Calculated properties

ordered SnSe1.25S0.75 (Cm), Cm order with 50% unlike pairs; PBE+D3(BJ); formation energy from the elements: -0.44 eV atom⁻¹
Ag2MgHgAs2S6 (P1), +1.5% uniaxial strain along [100]; DFT-r2SCAN; a: 6.654 angstrom; lattice parameter b: 6.565 angstrom; lattice parameter c: 7.731 angstrom; mass density: 4.846 g/cm^3; mean NN distance: 2.351 angstrom; smallest first-neighbour distance of sulfur: 2.238 angstrom